{"formula": "a single Fe adatom on Cu(100)", "xc": "transition-state theory on r2SCAN+rVV10", "remark": "this method missed its lab check on barriers", "rate constant k_hop(25 °C) per path, easiest direction [s⁻¹]": 2600, "rate constant k_hop(100 °C) per path, easiest direction [s⁻¹]": 190000, "rate constant k_hop(250 °C) per path, easiest direction [s⁻¹]": 2.4e+07, "rate constant k_hop(400 °C) per path, easiest direction [s⁻¹]": 3.6e+08}